First-principles data

HfTaSe4, Cl substituting for Se (next to 1 Hf and 2 Ta) in a sheet, under -3% of biaxial strain in its plane, 4.17% Cl by PBE → work function φ 5.01 eV